Simulation summary

formula; symmetry; theory; result
cubic HfCo₄Zn; F-43m; DFT-r2SCAN; "site moments (Hf) -0.33 μB; site moments (Co) 1.67 μB; site moments (Zn) -0.04 μB"
tetragonal Co₅Ga₄Ge; P4/mmm; DFT-r2SCAN; net magnetic moment 0.11 μB per atom
Ac4Al3VO12; Im-3m; r²SCAN+U; "effective density of valence states at 300 K 1.4e+21 per cm³; distance to the next valence band of its spin 0.00 eV; distance to the valence top of the other spin 1.74 eV"
monoclinic BaRuCl₆; C2/c; r²SCAN+rVV10; "hole mass (along c) 2.5 m_e; hole mass (along b) 5.1 m_e"
orthorhombic Sr₄SbSe₂; Cmcm; r²SCAN+rVV10; "mean Bader charge (Sr) 1.38 e; mean Bader charge (Sb) -2.07 e; mean Bader charge (Se) -1.56 e"
D022 vanadium trialuminide; I4/mmm; DFT-r2SCAN; "mean Bader charge (V) -0.04 e; mean Bader charge (Al) 0.01 e"
LiCu2AsS4; I-42m; DFT-r2SCAN; "energy above hull 12 meV/atom; cohesive energy 3.52 eV/atom; density 3.72 g/cm³"
tetragonal RhIr; P4/mmm; DFT-r2SCAN; volume 13.9 Å³ per atom